Simulation summary

Crystal; Symmetry; Method; Result
hcp Al; P6_3/mmc; r2SCAN; "ρλ perpendicular to the c-axis 5.128 10⁻¹⁶ Ω m²; c-axis resistivity scaling figure of merit (ρ0λ) 4.598 10⁻¹⁶ Ω m²"
Pt2Cu; I4/mmm; PBEsol; "ρλ perpendicular to the c-axis 4.871 10⁻¹⁶ Ω m²; c-axis resistivity scaling figure of merit (ρ0λ) 7.430 10⁻¹⁶ Ω m²"
NbW5; P-3m1; PBEsol; "ρλ perpendicular to the c-axis 8.525 10⁻¹⁶ Ω m²; c-axis resistivity scaling figure of merit (ρ0λ) 8.600 10⁻¹⁶ Ω m²; Hill-averaged Poisson ratio 0.294; aggregate compressional wave velocity VP 5.274 km s⁻¹; aggregate shear-wave velocity VS 2.847 km s⁻¹; θD from the mean sound velocity 375.9 K"
Mo2Rh; I4/mmm; r²SCAN+SOC; "ρλ perpendicular to the c-axis 8.661 10⁻¹⁶ Ω m²; c-axis resistivity scaling figure of merit (ρ0λ) 12.02 10⁻¹⁶ Ω m²"
Pt2Au; P-3m1; PBEsol; "ρλ perpendicular to the c-axis 4.950 10⁻¹⁶ Ω m²; c-axis resistivity scaling figure of merit (ρ0λ) 7.946 10⁻¹⁶ Ω m²"
CaPtN; P4/mmm; r2SCAN; "ρλ perpendicular to the c-axis 138.6 10⁻¹⁶ Ω m²; c-axis resistivity scaling figure of merit (ρ0λ) 4.346 10⁻¹⁶ Ω m²"
TaRuGe; P-6m2; SG4; "ρλ perpendicular to the c-axis 13.74 10⁻¹⁶ Ω m²; c-axis resistivity scaling figure of merit (ρ0λ) 6.159 10⁻¹⁶ Ω m²"
La2Ir; P-3m1; vdW-DF; "ρλ perpendicular to the c-axis 17.29 10⁻¹⁶ Ω m²; c-axis resistivity scaling figure of merit (ρ0λ) 18.36 10⁻¹⁶ Ω m²"
LiGa2Ge; P4/mmm; r2SCAN; "ρλ perpendicular to the c-axis 8.554 10⁻¹⁶ Ω m²; c-axis resistivity scaling figure of merit (ρ0λ) 6.523 10⁻¹⁶ Ω m²; Hill-averaged Poisson ratio 0.361; aggregate compressional wave velocity VP 3.827 km s⁻¹; aggregate shear-wave velocity VS 1.783 km s⁻¹; θD from the mean sound velocity 234.5 K"
TaRh2Zn; P4/mmm; r2SCAN; "ρλ perpendicular to the c-axis 8.809 10⁻¹⁶ Ω m²; c-axis resistivity scaling figure of merit (ρ0λ) 7.576 10⁻¹⁶ Ω m²"
BaAg2Al3; P6/mmm; PBEsol; "ρλ perpendicular to the c-axis 15.72 10⁻¹⁶ Ω m²; c-axis resistivity scaling figure of merit (ρ0λ) 15.43 10⁻¹⁶ Ω m²; Hill-averaged Poisson ratio 0.264; aggregate compressional wave velocity VP 4.646 km s⁻¹; aggregate shear-wave velocity VS 2.631 km s⁻¹; θD from the mean sound velocity 316.2 K"
TaRu2Sb; P4/mmm; r2SCAN; "ρλ perpendicular to the c-axis 15.71 10⁻¹⁶ Ω m²; c-axis resistivity scaling figure of merit (ρ0λ) 5.418 10⁻¹⁶ Ω m²"